Simulation summary

Within r²SCAN, MgHfPd6 (#123) is found to have a partial DOS of Hf 5d states at E_F per eV and Hf atom of 0.49 and a partial DOS of Pd 4d states at E_F per eV and Pd atom of 0.59.

Within r²SCAN, RhPt2Cu8 (C2/m) is found to have a partial DOS of Rh 4d states at E_F per eV and Rh atom of 0.95, a partial DOS of Pt 5d states at E_F per eV and Pt atom of 0.37 and a partial DOS of Cu 3d states at E_F per eV and Cu atom of 0.13.